Calculated properties

[r2SCAN] BaH6Li2Sr (102) [#123]: surface energy σ = 0.65 J m⁻²
[r2SCAN] Ba2Pd (001) [#62]: surface energy σ = 0.09 J m⁻²
[r2SCAN] Ba24CrZr5O36 [P-1], (01-1) surface (remark: may be polar): surface energy σ = 0.72 J m⁻²
[r2SCAN+U+rVV10] Cl7CsMo3 (10-10) [#163]: surface energy σ = 0.21 J m⁻²
[r2SCAN] O15Ra4SrZr5 (01-18) [#166]: surface energy σ = 1.21 J m⁻²
[r2SCAN+rVV10] Cd3GaSbTe3 (10-11) [#160]: surface energy σ = 0.46 J m⁻²
[r2SCAN+rVV10] AgTe2Tm (01-13) [#156] (remark: perhaps lowered by a distortion): surface energy σ = 0.48 J m⁻²
[r2SCAN] α-BMo (110): surface energy σ = 2.80 J m⁻²
[r2SCAN] Mg12Cd4Te15S [R3m], (41-50) surface: surface energy σ = 0.53 J m⁻²
[PBEsol] HSbTi3 (111) [#221]: surface energy σ = 1.45 J m⁻²
[r2SCAN] CuSi2Y (001) [#63]: surface energy σ = 1.08 J m⁻²
[r2SCAN] Ga3Ho2Ir (001) [#8]: surface energy σ = 1.27 J m⁻²
[r2SCAN] Mn2O8V3 (40-1) [#12]: surface energy σ = 0.83 J m⁻²
[r2SCAN] Co3Ge5Si (021) [#12]: surface energy σ = 1.10 J m⁻²
[r2SCAN+U] GeMg24Ni3O32Zn4 (001) [#139]: surface energy σ = 0.92 J m⁻²
[r2SCAN+rVV10] h-AsRuZr (10-11): surface energy σ = 2.02 J m⁻²
[r2SCAN] N3ZnZr6 (10-1) [#11]: surface energy σ = 1.83 J m⁻²
[r2SCAN] MgGeO3 [R3c], (0001) surface: surface energy σ = 1.41 J m⁻²
[r2SCAN] BiIn15O40Pb8 (021) [#8]: surface energy σ = 0.71 J m⁻²
[r2SCAN] Ba7CrO16 (100) [#8]: surface energy σ = 0.09 J m⁻²
[r2SCAN] Be3Nb (10-11) [#166]: surface energy σ = 2.96 J m⁻²
[r2SCAN] LaOSi (101) [#129]: surface energy σ = 0.00 J m⁻²
[r2SCAN] AgCrSe2 (10-14) [#160]: surface energy σ = 0.44 J m⁻²
[r2SCAN] Bi4CaO8 (10-1) [#2]: surface energy σ = 0.09 J m⁻²
[r2SCAN] Al3Pu2Si4 (041) [#64]: surface energy σ = 1.15 J m⁻²
[r2SCAN] BaLu2O4 (130) [#63]: surface energy σ = 0.80 J m⁻²
[r2SCAN] HfNi2 (001) [#139], NM calculation: surface energy σ = 2.20 J m⁻²
[r2SCAN+U+rVV10] Mg2Sc2Ti2O9 [P-3c1], (01-12) surface: surface energy σ = 1.64 J m⁻²
[r2SCAN+rVV10] AgGaMg2S4 (010) [#31]: surface energy σ = 0.64 J m⁻²
[r2SCAN] NbP (103) [#109]: surface energy σ = 2.30 J m⁻²
[r2SCAN] PtSi2Zr2 (110) [#71]: surface energy σ = 2.04 J m⁻²
[r2SCAN+rVV10] AsCeNRu (103) [#129]: surface energy σ = 1.50 J m⁻²